PBEsol predicts that As-site S (S_As) in cubic BAs (defect charge of +1) has a S–B distance to the 4 nearest B neighbors of 2.01 Å and a S–B stretching force constant for the 4 nearest B neighbors of 3.7 eV/Å².